Simulation summary

ZrNi<sub>2</sub>Si<sub>2</sub> (I4/mmm), Co dopant on a Ni site (Co<sub>Ni</sub>), sublattice concentration 1/10 | DFT (r2SCAN) | energy of substitution 0.24 eV
CrIr<sub>5</sub> (P4/mmm), Ru dopant on an Ir site (Ru<sub>Ir</sub>) (site 2 of 3), sublattice concentration 1/45 | SevenNet-l3i5 (machine-learned potential) | energy of substitution -0.06 eV
K<sub>3</sub>NaCu<sub>2</sub>As<sub>2</sub> (Pm), Pb dopant on a Na site (Pb<sub>Na</sub>), sublattice concentration 1/4 | DFT (r2SCAN) (remark: doubtful) | energy of substitution 1.25 eV
MgScCrS<sub>4</sub> (Imma), Ti dopant on a Sc site (Ti<sub>Sc</sub>), sublattice concentration 1/4 | hybrid DFT (HSE06) | energy of substitution 1.33 eV
VCr<sub>2</sub>Mn (I4/mmm), Cd dopant on a Mn site (Cd<sub>Mn</sub>), sublattice concentration 1/8 | r2SCAN+rVV10 | energy of substitution 2.84 eV
Nb4N5 (I4/m), C substituting for N (5-fold site), 1 in 20 | hybrid DFT (HSE06) | energy of substitution 1.52 eV
Pb<sub>2</sub>Cd<sub>2</sub>S<sub>3</sub>Se (R-3m), Sb dopant on a Se site (Sb<sub>Se</sub>), sublattice concentration 1/4 | PET-OMAD-S (machine-learned potential) | energy of substitution 1.79 eV
tellurium trioxide (P6<sub>3</sub>22), Ta dopant on a Te site (Ta<sub>Te</sub>), sublattice concentration 1/12 | hybrid DFT (HSE06) (remark: doubtful: it includes the strain energy of another functional's geometry) | energy of substitution -5.18 eV
MgPb<sub>2</sub>SnS<sub>4</sub> (P-1), Zn dopant on a Mg site (Zn<sub>Mg</sub>), sublattice concentration 1/4 | DFT (PBEsol) | energy of substitution 1.89 eV
LaGaSbBi (P2<sub>1</sub>), Sn dopant on a Bi site (Sn<sub>Bi</sub>), sublattice concentration 1/8 | optB88-vdW (remark: doubtful: it includes the strain energy of another functional's geometry) | energy of substitution 0.21 eV
MgSiO3 post-perovskite (Cmcm), As substituting for Mg, 1 in 6 | optB86b-vdW (remark: doubtful: it includes the strain energy of another functional's geometry) | energy of substitution 7.66 eV
CuInSiTe4 (I-4), Co substituting for Cu, 1 in 5 | DFT (r2SCAN) (remark: doubtful: the run may have ended in a false, metastable or unconverged electronic or spin state) | energy of substitution 0.97 eV
dipotassium diselenide (P-62m), Ca dopant on a K site (Ca<sub>K</sub>) (site 1 of 2), sublattice concentration 1/18 | DFT (r2SCAN) (remark: doubtful) | energy of substitution -1.28 eV
Zr3Ni (Cmcm), Cu substituting for Ni, 1 in 6 | hybrid DFT (HSE06) (remark: doubtful: it includes the strain energy of another functional's geometry) | energy of substitution 0.79 eV
LaRh6Se8 (R-3), P substituting for Se (3-fold site), 1 in 16 | DFT (PBEsol) | energy of substitution 0.04 eV
PtAu<sub>3</sub> (P-6m2), Co dopant on a Pt site (Co<sub>Pt</sub>), sublattice concentration 1/9 | DFT (PBEsol) (remark: doubtful) | energy of substitution 0.74 eV
LaYOs<sub>4</sub> (F-43m), Lu dopant on an Y site (Lu<sub>Y</sub>), sublattice concentration 1/4 | DFT (r2SCAN) | energy of substitution -0.04 eV
CaB12Sn (Fm-3m), C substituting for B, 1 in 48 | DFT (r2SCAN) | energy of substitution 0.77 eV
SbSnPS<sub>6</sub> (R3), Pb dopant on a Sb site (Pb<sub>Sb</sub>), sublattice concentration 1/4 | PET-OMat-S (machine-learned potential) | energy of substitution -0.26 eV
Ni5ZnP (P4/mmm), C substituting for P, 1 in 4 | SevenNet-l3i5 (machine-learned potential) | energy of substitution 2.67 eV
Y<sub>3</sub>Sc<sub>2</sub>InN<sub>6</sub> (C2), Sr dopant on an Y site (Sr<sub>Y</sub>) (site 1 of 3), sublattice concentration 1/9 | optB88-vdW (remark: doubtful: it includes the strain energy of another functional's geometry) | energy of substitution 3.72 eV
strontium yttrium oxide (Fd-3m), Lu dopant on an Y site (Lu<sub>Y</sub>), sublattice concentration 1/8 | vdW-DF (remark: doubtful: it includes the strain energy of another functional's geometry) | energy of substitution 0.22 eV
BaPbSn<sub>2</sub>O<sub>6</sub> (Pmm2), K dopant on a Ba site (K<sub>Ba</sub>), sublattice concentration 1/4 | PET-OMat-S (machine-learned potential) | energy of substitution 3.77 eV
BaLa<sub>2</sub>Te<sub>4</sub> (Cmcm), As dopant on a Te site (As<sub>Te</sub>) (next to 2 Ba and 2 La), sublattice concentration 1/16 | hybrid DFT (HSE06) | energy of substitution 2.08 eV
InTe (C2/m), Pb substituting for In (site 2 of 3), 1 in 18 | r2SCAN+rVV10+SOC (remark: doubtful: it includes the strain energy of another functional's geometry) | energy of substitution 0.99 eV
CaPd<sub>3</sub>Si<sub>2</sub> (Imm2), Hf dopant on a Ca site (Hf<sub>Ca</sub>) (site 2 of 2), sublattice concentration 1/6 | DFT (PBEsol) | energy of substitution 1.64 eV
Zn3N2 (Ia-3), Li substituting for Zn, 1 in 24 | N12 | energy of substitution -0.25 eV
rock-salt scandium monosulfide, In dopant on a Sc site (In<sub>Sc</sub>), sublattice concentration 1/27 | hybrid DFT (HSE06) | energy of substitution 3.77 eV
Hf<sub>2</sub>Zr<sub>3</sub>C<sub>5</sub> (C2/m), B dopant on a C site (B<sub>C</sub>) (next to 4 Hf and 2 Zr), sublattice concentration 1/15 | hybrid DFT (HSE06) | energy of substitution 1.40 eV
rock-salt SrO (Fm-3m), Ag substituting for Sr, 1 in 16 | DFT (r2SCAN) | energy of substitution 6.23 eV
Nb2Pt9Au (P4/mmm), Ta substituting for Nb, 1 in 8 | r2SCAN+SOC (remark: doubtful: it includes the strain energy of another functional's geometry) | energy of substitution -0.24 eV
MgZnO<sub>2</sub> (C222), Al dopant on a Zn site (Al<sub>Zn</sub>) (site 2 of 2), sublattice concentration 1/12 | hybrid DFT (HSE06) (remark: doubtful: it includes the strain energy of another functional's geometry) | energy of substitution -2.18 eV